DFT results

Calculations on trigonal LaPdIrO₆ [No. 163] with r2SCAN meta-GGA yield a net spin moment of 0.00 Bohr magnetons per atom.

With r2SCAN meta-GGA, we obtain for triclinic TlPuGeO₅ [No. 2] a theoretical band gap of 0.92 eV.

With r2SCAN meta-GGA, we obtain for MoRu2 [P63/mmc] an energy width ΔE of the hyperbolic window of 0.00 eV and a mean interband ε″ (800–2500 nm) of 89.

Calculations on trigonal KBiCdBr₆ [No. 163] with r2SCAN+rVV10 yield an average K Bader charge of 0.86 e, an average Bi Bader charge of 1.54 e, an average Cd Bader charge of 1.10 e and an average Br Bader charge of -0.58 e.

With r2SCAN+rVV10, we obtain for monoclinic Tl₃CmS₃ [No. 11] a hole effective mass along a of 0.32 m_0 and an effective mass of holes in the b direction of 0.45 m_0.

Calculations on monoclinic Cu₂Ge(PO₄)₂(OH)₂·4H₂O [No. 14] with r2SCAN meta-GGA yield a stiffness coefficient c46 of 8.9 GPa.

With r2SCAN meta-GGA, we obtain for tetragonal UPdGa₅ [No. 123] a ⟨V_Bader⟩(U) of 20.7 Å³, a ⟨V_Bader⟩(Pd) of 19.6 Å³ and a ⟨V_Bader⟩(Ga) of 17.7 Å³.

With r2SCAN+rVV10, we obtain for RhTe5 [Cmmm] an imaginary dielectric function ε_2 (interband only) at 3 eV of 8.3 and an imaginary dielectric function ε_2 (interband only) at 5 eV of 3.7.

Calculations on tetragonal ZrMnCo₂Ir₂Al₂ [No. 115] with r2SCAN meta-GGA yield a net spin moment of 0.63 Bohr magnetons per atom.

Calculations on LiGaCl3 [Pnma] with r2SCAN shifted to the HSE06 gap yield an a-axis refractive index at 589 nm of 1.84, a n (E ∥ b, λ = 589 nm) of 1.84 and a refractive index n in the crystallographic c direction at λ = 589 nm of 1.85.

With r2SCAN meta-GGA, we obtain for Mo3B2 [Immm] a ratio of absorption cross-section to particle volume for a small sphere suspended in water at wavelengths of 400 to 700 nm of 11 μm²/μm³ and a ratio of absorption cross-section to particle volume for a small sphere suspended in water at wavelengths of 700 to 1350 nm of 4.0 μm²/μm³.

With r2SCAN+rVV10, we obtain for tetragonal barium tritelluride [No. 113] a Pugh's ratio B/G of 1.47, a P-wave velocity V_P of 3.01 km/s, a transverse acoustic velocity of 1.80 km/s, a mean sound speed of 1.99 km/s, a Debye temperature θ_D of 181 K and a minimal lattice thermal conductivity (k_min) of 0.34 W/m·K.

With r2SCAN + spin-orbit coupling, we obtain for orthorhombic Ba₃Te₂S [No. 71] a spin-orbit-induced spin splitting in the valence band of 0.00 meV, a linear spin-splitting coefficient for holes of 0.00 eV Å, a conduction-band spin splitting Δ_c of 0.00 meV and a conduction band spin splitting parameter α_c of 0.00 eV Å.

With r2SCAN meta-GGA, we obtain for monoclinic BaV₁₂S₁₆ [No. 8] a m_e* (DOS) of 6.5 m_0, an effective density of states at the conduction band edge at 300 K of 4.1e+20 cm^-3, a splitting between the lowest CB and the next like-spin CB of 0.06 eV, a separation between the spin-up and spin-down conduction band minima of 0.04 eV, an effective mass of holes of 5.0 m_0 and an effective hole mass for density of states calculations of 3.8 m_0.

With r2SCAN meta-GGA, we obtain for orthorhombic Y₂ScRhGa₃Ge₂ [No. 38] a Fermi-level DOS projected onto Y 4d orbitals (per eV per Y atom) of 0.39, a Fermi-level DOS projected onto Sc 3d orbitals (per eV per Sc atom) of 0.51, a Fermi-level DOS projected onto Rh 4d orbitals (per eV per Rh atom) of 0.21, a Fermi-level DOS projected onto Ga 4s orbitals (per eV per Ga atom) of 0.013, a Fermi-level DOS projected onto Ga 4p orbitals (per eV per Ga atom) of 0.13 and a Fermi-level DOS projected onto Ge 4s orbitals (per eV per Ge atom) of 0.013.

With r2SCAN+rVV10, we obtain for monoclinic Ti₂SbSe₆ [No. 12] an unscreened Drude plasma frequency ħω_p of 1.86 eV, a smallest eigenvalue of the unscreened plasma frequency tensor of 0.57 eV, an energy of the lowest plasmon mode of 7.53 eV, an absorptance averaged over the solar spectrum in the opaque limit of 63 %, a T_lum (film thickness 10 nm) of 53 % and an energy width ΔE of the hyperbolic window of 0.00 eV.

With r2SCAN+rVV10, we obtain for NaSrInI4 [Imma] an energy above the convex hull of 61 meV/atom, an energy of cohesion of 2.99 eV/atom, a density of 4.21 g cm⁻³ and a formation enthalpy with spin-orbit coupling of -1.325 eV/atom.

With r2SCAN meta-GGA, we obtain for orthorhombic ZrCuGa [No. 44] an imaginary dielectric function ε_2 (interband only) at 3 eV of 11 and an imaginary dielectric function ε_2 (interband only) at 5 eV of 11.

Calculations on tetragonal Mg₄RhIn₃ [No. 123] with r2SCAN meta-GGA yield an imaginary dielectric function ε_2 (interband only) at 3 eV of 9.6 and an imaginary dielectric function ε_2 (interband only) at 5 eV of 2.7.

With r2SCAN meta-GGA, we obtain for monoclinic Zr₄CSe₅ [No. 12] a λ at the reflectance dip of 740 nm and a R at the reflectance dip of 33 %.

Calculations on trigonal BiMgInCl₆ [No. 163] with r2SCAN+rVV10 yield a theoretical direct band gap with SOC of 2.14 eV.

Calculations on monoclinic BaInF₆ [No. 13] with r2SCAN meta-GGA yield a m_e* of 19.00 m_0.

With r2SCAN meta-GGA, we obtain for orthorhombic LaRuCu [No. 74] a stiffness coefficient c11 of 133 GPa, a stiffness coefficient c12 of 121 GPa, a stiffness coefficient c13 of 99.9 GPa, a stiffness coefficient c22 of 175 GPa, a stiffness coefficient c23 of 89.8 GPa and a stiffness coefficient c33 of 137 GPa.

With r2SCAN meta-GGA, we obtain for monoclinic Ba₂In₂Ge [No. 12] an average Ba Bader charge of 1.20 e, an average In Bader charge of -0.65 e and an average Ge Bader charge of -1.11 e.